Computed values

r²SCAN gives Hg₄MgS₅ in I-4m2, No. 119 (remark: without LO-TO splitting) a highest phonon wavenumber at q = 0 (without LO–TO splitting) of 344 cm⁻¹.
PBEsol gives BaTeO4 in F-43m (remark: without LO-TO splitting) a highest phonon wavenumber at q = 0 (without LO–TO splitting) of 800 cm⁻¹.